Formula	Symmetry	Case	Functional	Remark	Result
TaTiSr2O6	P4/mmm, No. 123	-	r2SCAN+U	-	distance to the convex hull 26 meV per atom
magnesium fluoride (101) [P4_2/mnm]/NbBO4 (110) [I4_1/amd] heterointerface	-	-	r2SCAN+rVV10 with HSE06 band edges	-	ΔEv (MgF2 relative to NbBO4) -3.08 eV; ΔEc (MgF2 relative to NbBO4) 2.25 eV
NiCO5	P1, No. 1	-	r2SCAN+U+rVV10	-	C11 113 GPa; C12 39.0 GPa; C13 12.5 GPa; C22 154 GPa; C23 14.1 GPa; C33 30.6 GPa
Ga4GeSb2Te	I-42m	-	r2SCAN+rVV10 and r2SCAN	-	hole polaron effective mass 0.26 m_0
C22H14N4O4	P-1, No. 2	-	r2SCAN+rVV10 shifted to the HSE06 gap	-	589 nm absorption coefficient due to k-conserving transitions 13 per μm
Ni3Ge (110) [Pm-3m] on lead fluorobromide (001) [P4/nmm]	-	-	r2SCAN+rVV10 with HSE06 band edges	this method failed a lab check: a barrier's change between two metals on one substrate	Schottky barrier height for electrons 0.43 eV
CaAs2O6	P-31m, No. 162	tungsten replacing arsenic, optimal growth conditions for forming the defect	r2SCAN with HSE06 band edges	further charges may be stable	E_form (EF at midgap) 0.97 eV
VCu2AgSe4	P-42m, No. 111	-	HSE06 + spin-orbit coupling	-	intrinsic Seebeck coefficient at 900 K 703 uV/K
Al3IrHf3Ge2	P-62m, No. 189	193Ir Mössbauer spectroscopy	r²SCAN	-	nuclear quadrupole splitting of Ir -0.53 mm/s; Vzz at the Ir nucleus -3.44 ×10²¹ V/m²; iridium electric field gradient (EFG) asymmetry parameter 0.00
Ba3Ir2NbO9	P63/mmc	-	r²SCAN	-	calculated SOC-corrected band gap 0.16 eV
abrupt SiO2/Si(111) interface containing interstitial chlorine	-	1.95 × 10¹⁴ atoms per square centimeter	HSE06	another sort of site lies lower; a lone dopant may differ; an idealized interface; this method failed its lab check	interface segregation energy E_seg with respect to bulk Si -1.85 eV
V2OF4	C2/c, No. 15	-	r2SCAN + spin-orbit coupling	-	μ_orb of V (spins ∥ [−0.07 1 0.06]) -0.025 μB; μ_orb of V (spins ∥ [−0.05 −0.16 1]) -0.024 μB